Within ωB97M-V/SMD//B3LYP-D4 with no outer waters, aqueous-phase [In(C3H7NO2)(OH)(H2O)4]2+ (octahedral, singlet, ligand bound by 1 carboxyl O, protonated at amine N; ligand, in any protonation state: β-alaninate) is found to have a Wiberg bond index (WBI) for In–O(carboxyl) of 0.37, an In–OH Wiberg bond index of 0.54, a min. In–O(aqua) Wiberg bond order (WBO) of 0.28 and a max. WBI(In–OH2) of 0.30.

Within ωB97M-V/SMD//B3LYP-D4 with no outer waters, [In(C2O4)(H2O)4]⁺(aq) (octahedral, singlet, ligand bound by 2 carboxyl O; ligand, in any protonation state: oxalate) is found to have a Wiberg bond index (WBI) for In–O(carboxyl) of 0.38, a min. In–O(aqua) Wiberg bond order (WBO) of 0.30 and a max. WBI(In–OH2) of 0.32.

aqueous [In(C8H5O4)(OH)(H2O)4]⁺ (octahedral, singlet, ligand bound by 1 carboxyl O, protonated at carboxyl O; ligand, in any protonation state: phthalate) was studied in ωB97M-V/SMD//B3LYP-D4 with no outer waters, where its Wiberg bond index (WBI) for In–O(carboxyl) equals 0.37, its In–OH Wiberg bond index equals 0.61, its min. In–O(aqua) Wiberg bond order (WBO) equals 0.27 and its max. WBI(In–OH2) equals 0.30.

aqueous [In(C3H2O4)(OH)(H2O)3] (octahedral, singlet, ligand bound by 2 carboxyl O; ligand, in any protonation state: malonate) was studied in ωB97M-V/SMD//B3LYP-D4 with no outer waters, where its Wiberg bond index (WBI) for In–O(carboxyl) equals 0.38, its In–OH Wiberg bond index equals 0.60 and its In–O(water) Wiberg bond order equals 0.26.